Al on Si's site next to Sn on Si's site in alpha-quartz SiO2 in P3221 (charge +1, spin 1, about C1 symmetry, nucleus: Sn with 4 O at 1.87 to 2.05 Å, part of the defect, 2.05 Å from the atom with the most spin) was studied in DFT-HSE06 (remark: HSE06, which gave the structure, may spread the hole too far; the isotropic part lacks core polarization), where its ¹¹⁹Sn isotropic hyperfine parameter equals 82.8 MHz and its ¹¹⁹Sn dipolar hyperfine coupling T (A∥ = a_iso + 2T) equals 4.54 MHz. the initial complex of Mo(C2H5)Cl3 with Zn(C2H5)2 on the gas-phase ligand-exchange pathway to Mo(C2H5)2Cl2 + Zn(C2H5)Cl (triplet state) was studied in PBE0-D3(BJ)//ωB97X-D3(BJ) (ωB97X-V for some structures) (remark: not checked against measurements), where its H − H(separated reactants) at 298 K equals -33.0 kJ/mol. Within r²SCAN+rVV10, the etch step PF3(g) → F (on 1 Ge) + PF2 (on 1 Ge) (PF3 breaking its P-F bond) on bare Ge(111), with adatoms and rest atoms (2×2) (1.66 nm² cell) is found to have a zero-point energy term ΔZPE in the reaction barrier from the adsorbed state of -0.01 eV, a vibrational zero-point correction to the saddle-point energy relative to the infinitely separated reactants of 0.00 eV, a change in zero-point energy upon adsorption, before reaction of 0.01 eV and a zero-point energy correction to the reaction energy relative to the separated reactants of 0.01 eV. Within r²SCAN+rVV10 on rev-vdW-DF2 geometries, an ordered monolayer of the alkyne C14H26 (R-C≡CH → RCC* + ½ H2, R = dodecyl) on bare NiAl(110) (remark: not checked against measurements; a small difference, which magnifies errors) is found to have a differential reaction energy per molecule from 3.46 to 4.33 molecules/nm² (negative = favorable) of -3.0 eV.